[RPBE ΔSCF on r2SCAN+rVV10 geometries] RuAl(110) (clean surface), surface Al atom (bonded to 6 Ru and 2 Al, and to C and Pt of the adsorbate; 0.2 Å above the adsorbate-free surface's top heavy atom) beside intact adsorbed Pt(MeCp)Me3, coverage = 1.00/nm2 (remark: its lab check passed, but had no case like this; partly dissociated, with a bond stretched by over 18%; at best metastable, as a reacted form is lower): ΔBE(Al 2p3/2) vs. the substrate peak = 0.83 eV
[PBEsol ΔSCF on r2SCAN+rVV10 geometries] clean (0001)-oriented α-Al2O3 surface, Al atom (bonded to C and 2 Cl, and to 3 O of the surface) of intact adsorbed AlMeCl2, coverage = 0.73/nm2 (remark: its lab check passed, but had no case like this): ΔBE(Al 2p3/2) vs. the substrate peak = 1.57 eV
[HSE06 ΔSCF on r2SCAN+rVV10 geometries] (0001)-oriented AlN with three-quarters of a monolayer of fluorine atoms, referenced to the topmost aluminum layer, surface Al atom (bonded to 3 N, and to C of the adsorbate; 1.8 Å below the adsorbate-free surface's top heavy atom) beside reacted GaMe3 (split into C2H6Ga (on Al and F) and CH3 (on Al)), coverage = 1.00/nm2 (remark: its lab check passed, but had no case like this; the slab has an unscreened polarization field; the slab's own field lowers the top's lines by roughly 0.55 eV against the substrate's; other products may be lower): ΔBE(Al 2p3/2) vs. the substrate peak = 0.50 eV
[r2SCAN ΔSCF on r2SCAN+rVV10 geometries] OH/4H-SiC(0001) (1 OH on every top-layer Si), Al atom (bonded to 3 C, and to O of the surface) of intact adsorbed AlMe3, coverage = 1.02/nm2 (remark: not checked against measurements; an idealized termination): Al 2p3/2 CLS (ref. Al bonded to 3 C in TMAl gas) = -2.15 eV, ΔE_IS(Al 2p3/2) relative to Al bonded to 3 C in gaseous AlMe3 = -0.84 eV, screening contribution to the Al 2p3/2 binding-energy shift relative to gas-phase TMA (Al bonded to 3 C) = -1.31 eV
[CCSD(T) with a fixed core hole on r2SCAN+rVV10 geometries] gaseous trimethylaluminium (AlMe3), Al atom (bonded to 3 C), molecule in isolation (remark: its lab check passed, but lacked some of these elements): Al 2p3/2 chemical shift referenced to the aluminum atom bonded to 3 Cl in the free AlCl3 molecule = -3.20 eV